Computed values

r2SCAN run on Ti2CuGe4 (Cmcm), (061) surface plane finished: surface energy = 1.32 J/m2
PBEsol run on LaB2C2 (P4/mbm), (112) surface finished: surface energy = 1.77 J/m2
r2SCAN run on Mn4RuGa5 (P4/m), (111) surface finished: surface energy = 1.36 J/m2
r2SCAN run on BeCdSi2As4 (I-4), (110) surface plane finished: surface energy = 0.74 J/m2